ZrTa2Pd3Zn6 (Imm2) by PET-MAD-S 1.6 (machine-learned potential) (remark: without LO-TO splitting) => highest zone-center phonon frequency 226 cm⁻¹
Ag5Ge (Amm2) by DFT-r2SCAN => volume 17.3 Å³ per atom
Ag4TiTe4 (I-42m), -1.5% (110) biaxial strain by DFT-PBEsol => energy relative to the unstrained cell 3.131 meV/atom, mean in-plane stress, positive in tension -1.217 GPa
AgPtAs (F-43m) by PET-OMat-S (machine-learned potential) => volume 19.7 Å³ per atom